First-principles data

clean alpha-Al2O3 (1-102), ordered monolayer of the amine C6H7N (R-NH2 → RNH2*, R = phenyl), coverage 2.74 molecules nm⁻², 2 per surface cell by rev-vdW-DF2 (remark: this kind of calculation missed its lab check; such changes were mostly too negative) -> vacuum level shift ΔE_vac on coating, excluding band bending -1.53 eV
bare (111)-oriented silver surface, ordered monolayer of the alkyne C14H26 (R-C≡CH → RCC* + ½ H2, R = dodecyl), coverage 3.97 molecules nm⁻², 2 per surface cell by BEEF-vdW on rev-vdW-DF2 geometries (remark: this kind of calculation missed its lab check; such changes were mostly too negative) -> work function change upon coating -1.19 eV
unmodified RuAl (110) surface, ordered monolayer of the thiol C12H23F3S (R-SH → RS* + ½ H2, R = 12,12,12-trifluorododecyl), coverage 3.99 molecules nm⁻², 1 per surface cell by optB88-vdW on rev-vdW-DF2 geometries (remark: this kind of calculation missed its lab check; r2SCAN+rVV10's magnetism here may be an artefact; such changes were mostly too negative; noisy by about 0.05 eV) -> work function change upon coating 0.01 eV
bare (110)-oriented tantalum surface, ordered monolayer of the phosphonic acid C11H25O4P (R-PO(OH)2 → RPO3H* + ½ H2, R = 11-hydroxyundecyl), coverage 4.35 molecules nm⁻², 1 per surface cell by optB88-vdW on rev-vdW-DF2 geometries (remark: this kind of calculation missed its lab check; such changes were mostly too negative; noisy by about 0.05 eV) -> work function change upon coating -2.46 eV
unmodified RuO2 (110) surface, ordered monolayer of the phosphonic acid C4H11O3P (R-PO(OH)2 → RPO3H* + H*, R = butyl, H* on a surface anion), coverage 2.55 molecules nm⁻², 1 per surface cell by rev-vdW-DF2 (remark: this kind of calculation missed its lab check; r2SCAN+rVV10's magnetism here may be an artefact; such changes were mostly too negative; without spin, though the layer may be magnetic) -> work function change upon coating -0.76 eV
bare (111)-oriented rhodium surface, ordered monolayer of the carboxylic acid C13H23F3O2 (R-COOH → RCOO* + ½ H2, R = 12,12,12-trifluorododecyl), coverage 4.6 molecules nm⁻², 2 per surface cell by BEEF-vdW on rev-vdW-DF2 geometries (remark: this kind of calculation missed its lab check; such changes were mostly too negative) -> work function change upon coating 0.29 eV
bare (111)-oriented platinum surface, ordered monolayer of the thiol C11H25NS (R-SH → RS* + ½ H2, R = 11-aminoundecyl), coverage 3.75 molecules nm⁻², 1 per surface cell by r2SCAN+rVV10 on rev-vdW-DF2 geometries (remark: this kind of calculation missed its lab check; such changes were mostly too negative) -> work function change upon coating -1.88 eV
bare hexagonal La2O3(0001), ordered monolayer of the thiol C6H6S (R-SH → RS* + H*, R = phenyl, H* on a surface anion), 3.74 molecules per nm², 2 per cell by BEEF-vdW on rev-vdW-DF2 geometries (remark: this kind of calculation missed its lab check; such changes were mostly too negative; includes a rearrangement of the surface) -> vacuum level shift ΔE_vac on coating, excluding band bending 0.26 eV
bare (100)-oriented copper surface, ordered monolayer of the thiol C11H25NS (R-SH → RS* + ½ H2, R = 11-aminoundecyl), coverage 5.26 molecules nm⁻², 2 per surface cell by BEEF-vdW on rev-vdW-DF2 geometries (remark: this kind of calculation missed its lab check; without the metal adatoms that real thiolates bind; such changes were mostly too negative) -> work function change upon coating -2.27 eV
unmodified AlN (10-10) surface, ordered monolayer of the phosphonic acid C12H27O3P (R-PO(OH)2 → RPO3H* + H*, R = dodecyl, H* on a surface anion), coverage 3.24 molecules nm⁻², 1 per surface cell by optB88-vdW on rev-vdW-DF2 geometries (remark: this kind of calculation missed its lab check; such changes were mostly too negative; protons moved, so the layer isn't quite the equation's product) -> vacuum level shift ΔE_vac on coating, excluding band bending 0.64 eV
bare (111)-oriented gold surface, ordered monolayer of the phosphonic acid C18H39O3P (R-PO(OH)2 → RPO3* + H2, R = octadecyl), coverage 3.92 molecules nm⁻², 2 per surface cell by optB88-vdW on rev-vdW-DF2 geometries (remark: this kind of calculation missed its lab check; such changes were mostly too negative; noisy by about 0.05 eV; without the herringbone reconstruction) -> work function change upon coating 0.08 eV
adsorbate-free monoclinic ZrO2(001) surface, ordered monolayer of the carboxylic acid C19H38O2 (R-COOH → RCOO* + H*, R = octadecyl, H* on a surface anion), coverage 3.73 molecules nm⁻², 1 per surface cell by r2SCAN+rVV10 on rev-vdW-DF2 geometries (remark: this kind of calculation missed its lab check; such changes were mostly too negative; the surface may rebuild to a lower form; includes a rearrangement of the surface) -> vacuum level shift ΔE_vac on coating, excluding band bending -1.56 eV
adsorbate-free θ-phase TaN(0001) with Ta as the top layer, ordered monolayer of the carboxylic acid C5H10O2 (R-COOH → RCOO* + ½ H2, R = butyl), coverage 5.38 molecules nm⁻², 2 per surface cell by rev-vdW-DF2 (remark: this kind of calculation missed its lab check; such changes were mostly too negative; a carboxylate has bent over, and binds through its carbon too) -> work function change upon coating -1.70 eV
adsorbate-free anatase TiO2(101), ordered monolayer of the carboxylic acid C13H23F3O2 (R-COOH → RCOO* + H*, R = 12,12,12-trifluorododecyl, H* on a surface anion), coverage 2.58 molecules nm⁻², 1 per surface cell by r2SCAN+rVV10 on rev-vdW-DF2 geometries (remark: this kind of calculation missed its lab check; such changes were mostly too negative) -> vacuum level shift ΔE_vac on coating, excluding band bending -0.89 eV
4H-SiC(0001), with one OH on each top Si atom, ordered monolayer of the aminosilane C10H17NSi (O-H* + R-SiMe2(NMe2) → O-SiMe2R* + HNMe2, R = phenyl), 3.05 molecules per nm², 2 per cell by BEEF-vdW on rev-vdW-DF2 geometries (remark: this kind of calculation missed its lab check; on the hexagonally stacked one of this polytype's two terraces; such changes were mostly too negative; the uncoated slab has two close forms, which differ in work function) -> vacuum level shift ΔE_vac on coating, excluding band bending -0.33 eV
bare (0001)-oriented rhenium surface, ordered monolayer of the thiol C12H26S (R-SH → RS* + ½ H2, R = dodecyl), coverage 5.08 molecules nm⁻², 1 per surface cell by BEEF-vdW on rev-vdW-DF2 geometries (remark: this kind of calculation missed its lab check; such changes were mostly too negative) -> work function change upon coating -1.65 eV
bare tetragonal SrTiO3(001), TiO2-ended, ordered monolayer of the amine C12H27N (R-NH2 → RNH2*, R = dodecyl), coverage 4.95 molecules nm⁻², 3 per surface cell by rev-vdW-DF2 (remark: this kind of calculation missed its lab check; such changes were mostly too negative) -> vacuum level shift ΔE_vac on coating, excluding band bending -2.89 eV
bare (111)-oriented iridium surface, ordered monolayer of the phosphonic acid C2H7O3P (R-PO(OH)2 → RPO3H* + ½ H2, R = ethyl), coverage 3.93 molecules nm⁻², 1 per surface cell by optB88-vdW on rev-vdW-DF2 geometries (remark: this kind of calculation missed its lab check; such changes were mostly too negative; noisy by about 0.05 eV) -> work function change upon coating -1.99 eV
bare wurtzite ZnO(10-10), ordered monolayer of the carboxylic acid C13H26O2 (R-COOH → RCOO* + H*, R = dodecyl, H* on a surface anion), 3.98 molecules per nm², 2 per cell by BEEF-vdW on rev-vdW-DF2 geometries (remark: this kind of calculation missed its lab check; such changes were mostly too negative) -> vacuum level shift ΔE_vac on coating, excluding band bending -0.51 eV
bare β-Mo2N(001), ordered monolayer of the carboxylic acid C5H10O2 (R-COOH → RCOO* + ½ H2, R = butyl), coverage 5.54 molecules nm⁻², 1 per surface cell by BEEF-vdW on rev-vdW-DF2 geometries (remark: this kind of calculation missed its lab check; r2SCAN+rVV10's magnetism here may be an artefact; such changes were mostly too negative) -> work function change upon coating -0.82 eV
bare (111)-oriented aluminum surface, ordered monolayer of the thiol C4H10S (R-SH → RS* + ½ H2, R = butyl), coverage 4.15 molecules nm⁻², 2 per surface cell by rev-vdW-DF2 (remark: this kind of calculation missed its lab check; such changes were mostly too negative; a thicker slab binds a little more weakly) -> work function change upon coating -0.84 eV
unmodified MgO (100) surface, ordered monolayer of the amine C18H39N (R-NH2 → RNH2*, R = octadecyl), coverage 3.25 molecules nm⁻², 2 per surface cell by BEEF-vdW on rev-vdW-DF2 geometries (remark: this kind of calculation missed its lab check; such changes were mostly too negative) -> vacuum level shift ΔE_vac on coating, excluding band bending -1.26 eV
unmodified TiN (100) surface, ordered monolayer of the sulfonic acid C18H38O3S (R-SO3H → RSO3* + ½ H2, R = octadecyl), coverage 4.48 molecules nm⁻², 2 per surface cell by r2SCAN+rVV10 on rev-vdW-DF2 geometries (remark: this kind of calculation missed its lab check; such changes were mostly too negative) -> work function change upon coating 0.89 eV
bare (111)-oriented nickel surface, ordered monolayer of the carboxylic acid C12H25NO2 (R-COOH → RCOO* + ½ H2, R = 11-aminoundecyl), coverage 3.85 molecules nm⁻², 1 per surface cell by r2SCAN+rVV10 on rev-vdW-DF2 geometries (remark: this kind of calculation missed its lab check; such changes were mostly too negative) -> work function change upon coating -1.87 eV